Formula, Space group, Theory, Excess enthalpy over a mechanical mixture of Cmcm CeNiAl4 and Cmcm CeNiSi4 [meV atom⁻¹]
CeNiAlSi3, Cmcm, DFT-HSE06, -11.57
Ce2Ni2Al3Si5, Cm, DFT-r2SCAN, -28.07